transition-state theory on r2SCAN+rVV10 run on porous methylated silica glass (SiCOH) containing two CH3 groups per three Si (modeled by Si27C18O45H54), one Ne atom (remark: not checked against measurements; the glass is a bond-switching model; may be far too high, as there is hardly a barrier; uncertain by an order of magnitude or more; a real film may be far more permeable; in some cells what the saddle joins is unconfirmed, or a lower path may be missing, or the top is approximate, as no saddle converged) finished: log10 of the permeability in mol/(m s Pa) (dilute gas, 25 °C, median over 5 cells) = -11.6, log10 of the permeability in mol/(m s Pa) (dilute gas, 200 °C, median over 5 cells) = -11.7, log10 of the permeability in mol/(m s Pa) (dilute gas, 400 °C, median over 5 cells) = -11.8
transition-state theory on r2SCAN+rVV10 run on regular-density glassy SiO2 (structure created by bond switching), one H2 molecule, bottleneck geometry for a single cell: centre to nearest atom of the empty glass 2.37 Å, shortest guest–glass separation H···O 2.23 Å (remark: this method missed its lab check on average over such films; the glass is a bond-switching model; what the saddle joins is unconfirmed; uncertain by an order of magnitude or more; this model of silica is too open, and so too permeable) finished: log10 of the permeability in mol/(m s Pa) (that cell's, dilute gas, 25 °C) = -16.7, log10 of the permeability in mol/(m s Pa) (that cell's, dilute gas, 200 °C) = -15.3, log10 of the permeability in mol/(m s Pa) (that cell's, dilute gas, 400 °C) = -14.6, log10 of the permeability in mol/(m s Pa) (that cell's, dilute gas, 900 °C) = -13.7
transition-state theory on r2SCAN+rVV10 run on a-Si4O5N2, one HCl molecule, diffusion bottleneck of a single cell, in an Si6N1O5 ring, centered 1.93 Å from the closest atom of the guest-free glass, closest contact d(H–O) = 2.25 Å (remark: not checked against measurements; a learned potential made the glass; for the intact gas, which may also react with the glass; uncertain by an order of magnitude or more; a real film may be far more permeable) finished: log10 of the permeability in mol/(m s Pa) (that cell's, dilute gas, 25 °C) = -55.7, log10 of the permeability in mol/(m s Pa) (that cell's, dilute gas, 200 °C) = -40.7, log10 of the permeability in mol/(m s Pa) (that cell's, dilute gas, 400 °C) = -33.0, log10 of the permeability in mol/(m s Pa) (that cell's, dilute gas, 900 °C) = -25.2
transition-state theory on r2SCAN+rVV10 run on a-C:H with a hydrogen content of 36 at.% (simulation cell C96H54), one H2O molecule, bottleneck of one simulation cell, 28-membered C ring, centred 1.41 Å from the closest atom of the pristine glass, closest contact H···C 1.91 Å (remark: not checked against measurements; the glass is a bond-switching model; may hold only below about 10^3 Pa; for the intact gas, which may also react with the glass; uncertain by an order of magnitude or more; a real film may be far more permeable) finished: log10 of the permeability in mol/(m s Pa) (that cell's, dilute gas, 25 °C) = -32.3
transition-state theory on r2SCAN on r2SCAN+rVV10 geometries run on amorphous silicon oxycarbide with 9% C and no H (modelled as Si42C10O64), one Ne atom (remark: not checked against measurements; the glass is a bond-switching model; uncertain by an order of magnitude or more; a real film may be far more permeable; in some cells the top is approximate, as no saddle converged) finished: log10 of the permeability in mol/(m s Pa) (dilute gas, 25 °C, median over 5 cells) = -18.2, log10 of the permeability in mol/(m s Pa) (dilute gas, 200 °C, median over 5 cells) = -16.5, log10 of the permeability in mol/(m s Pa) (dilute gas, 400 °C, median over 5 cells) = -15.6, log10 of the permeability in mol/(m s Pa) (dilute gas, 900 °C, median over 5 cells) = -14.7
transition-state theory on r2SCAN+rVV10 run on SiOCN (amorphous, 11 at% H, model formula Si40O40N18C10H14), one Ar atom (remark: not checked against measurements; the glass is a bond-switching model; may hold only below about 10^5 Pa; uncertain by an order of magnitude or more; a real film may be far more permeable) finished: log10 of the permeability in mol/(m s Pa) (dilute gas, 25 °C, median over 5 cells) = -32.1